Computed values

bare Mo(110), O atom (bonded to C, and to Mo of the surface) of intact adsorbed benzaldehyde, coverage 0.89 per nm² | PBEsol ΔSCF on r2SCAN+rVV10 geometries (remark: its lab check passed, but had no case like this) | core-level O 1s binding energy (from the Fermi level, calibrated to one measured line) 531.09 eV
monoclinic HfO2, vacancy–Ti complex (V_O–Ti_Hf), charge 0, spin 1, on the O site with 3 Hf at a mean 2.08 Å, about C1 symmetry, nucleus: Hf with 7 O at 2.05 to 2.25 Å, 6.19 Å from the atom with the most spin | HSE (remark: hardly checked against measurements for such a metal; the isotropic part lacks core polarization) | isotropic ¹⁷⁷Hf hyperfine coupling a 5.10 MHz | axial ¹⁷⁷Hf hyperfine coupling b (A∥ = a + 2b) 0.22 MHz
β-Ga2O3 in C2/m, Ga vacancy (V_Ga), charge 0, spin 1/2, on the Ga site with 4 O at a mean 1.84 Å, about C1 symmetry, nucleus: Ga with 5 O at 1.88 to 2.10 Å, 3.79 Å from the atom with the most spin | HSE (remark: this charge is never the stable one; the isotropic part lacks core polarization) | isotropic ⁶⁹Ga hyperfine coupling a -7.44 MHz | axial ⁶⁹Ga hyperfine coupling b (A∥ = a + 2b) 0.72 MHz
hcp MoH | rev-vdW-DF2 | highest phonon frequency, without LO-TO splitting 1072 cm-1 | zero-point energy 0.098 eV/atom | vibrational entropy at 298 K per mole of formula units 32.7 J/(mol K)
bare Ru(0001) as against amorphous HfO2 with 6.7 × 10¹⁴ OH/cm², initial uptake of HfCl4 after the inhibitor butanal (100 Pa; a layer with a one-molecule gap in each cell wherever it stays), precursor gas at 10 Pa | transition-state theory on r2SCAN+rVV10 (no better than guessing on published processes) (remark: this method missed its lab check on sticking probabilities; first steps on ideal surfaces, not a film's selectivity; one patch of a glass that a learned potential made; this approach missed its lab check on selectivity; uptake on HfO2 is rough; uptake on Ru(0001) may be too high) | log10 of the uptake rate on Ru(0001) over that on HfO2 (150 °C) 0.0 | log10 of the uptake rate on Ru(0001) over that on HfO2 (250 °C) 0.0 | log10 of the uptake rate on Ru(0001) over that on HfO2 (350 °C) 0.0
Al(N(CH3)2)2(iPr-amd) adsorbed on Al-terminated θ-CuAl2(001), iPr-amd: N,N'-diisopropylacetamidinate | detailed balance with unit sticking on rev-vdW-DF2 (remark: this method missed its lab check on binding energies) | log10 of the desorption rate constant in s⁻¹ (200 °C) -0.1 | log10 of the desorption rate constant in s⁻¹ (300 °C) 3.8 | log10 of the desorption rate constant in s⁻¹ (400 °C) 6.5
Ir(111) whose terrace holds 1.0 F atoms per nm², etch step *IrF + *F → IrF2(g) (the Ir is an adatom, and takes F from the terrace), 1.02 nm^2 surface supercell | r2SCAN+rVV10 (remark: not checked against measurements; the open-shell product is less sure) | reaction energy (to the separated products) 4.32 eV | desorption energy of the gaseous product 3.94 eV
adsorbed CH3O on Cu(111) | RPBE//rev-vdW-DF2 (remark: the same calculation in rev-vdW-DF2 missed its lab check) | formation energy (against CH4(g), H2O(g) and H2(g)) 1.69 eV
gaseous BMe(NMe2), name: (dimethylamido)(methyl)boron | ωB97M-V//ωB97X-D3(BJ) | B 2p share of the orbital emptied by vertical ionization 57 % | B 2s share of the orbital emptied by vertical ionization 18 % | C 2p share of the orbital emptied by vertical ionization 7 % | H 1s share of the orbital emptied by vertical ionization 7 % | share of the orbital emptied by vertical ionization that lies outside the free atoms' occupied shells 6 % | root-mean-square radius of the orbital emptied by vertical ionization 1.5 Å
polar orthorhombic (Pca21) Hf0.5Zr0.5O2 with Bi on 12.5% of the cation sites and compensating vacancies on 3.12% of the O sites, stress-free, one quasi-random Hf14Zr14Bi4O62 cell | r2SCAN+rVV10 | density 8.377 g/cm³ | effective polar phonon frequency 282 cm-1
pre-reaction complex of the gas-phase protolysis TaCl5 + (CH3)2NNH2 → Ta(CH3N(CH3)NH)Cl4 + HCl, multiplicity = 1 | ωB97M-V//ωB97X-D3(BJ) (remark: not checked against measurements) | enthalpy at 298 K relative to the separated reactants -115.9 kJ/mol
dissociative electron capture by gaseous SiH(CF3) to give Si(CF3) + H⁻ | CCSD(T)//ωB97X-D3(BJ) (remark: not checked against measurements) | thermochemical threshold energy at 0 K 2.55 eV
one W adatom on a free-standing one-layer h-BN sheet with a single B vacancy whose 3 rim atoms are O in place of the host atoms | RPBE on r2SCAN+rVV10 geometries (remark: the same calculation in r2SCAN+rVV10 missed its lab check; the top is a crossing of two electronic states) | energy relative to the free atom (at the transition state for passing through) 2.34 eV | energy relative to an adatom on the pristine sheet (at the transition state for passing through) 2.23 eV
RuAl in Pm-3m, Ta on the Al site (Ta_Al) | optB86b-vdW on r2SCAN geometries (remark: not checked against measurements) | solution energy (against bulk Ta and bulk Al) -0.45 eV
TiB2 in P6/mmm, O migration by the interstitial mechanism, at the highest saddle for diffusion in three dimensions, O next to 2 B | r²SCAN (remark: rough, from a coarse k-mesh) | relaxation volume 12.9 Å³
hydroxylated bixbyite In2O3(111), with 3.4 bridging OH per nm², after replacing 3.4 OH per nm² by F, 1.78 nm² cell | r2SCAN+rVV10 (remark: from a provisional projection) | mean F-In ICOHP (added F bonded to 2 In) -2.94 eV | mean F-In bond order ICOBI (added F bonded to 2 In) 0.31